DFT results

1. Zn3SSe2 (P3m1): DFT-PBE (remark: without LO-TO splitting) top zone-centre optical mode 295 cm⁻¹
2. TiVSi4 (P2/c), -1% uniaxial strain along [100]: DFT (r2SCAN) lattice parameter along the a axis 5.784 angstrom, b lattice parameter 4.669 angstrom, lattice constant c 5.849 angstrom, crystallographic density Dx 4.444 g/cm3, average nearest-neighbor distance ⟨dNN⟩ 2.472 angstrom, shortest Ti–neighbor distance in the first coordination shell 2.524 angstrom
3. Ag2PbGeS4 (Fmm2): PET-MAD-S 1.6 (machine-learned potential) atomic volume 24.1 Å^3/atom
4. hafnium molybdenum silicide HfMoSi (Pnma), +3.38% [100]/[010] shear strain: DFT (r2SCAN) near-Fermi-level density of states (DOS, window half-width ≈ 0.4 eV) 0.398 states/eV per atom